Calculated properties

## hexagonal Na3Sb
hybrid DFT (HSE06) results
calculated band-gap energy: 1.05 eV
expt.: band gap = 1.1 eV (α)

## InY3Te6 (space group Pnnm)
hybrid DFT (HSE06) results
calculated band-gap energy: 0.80 eV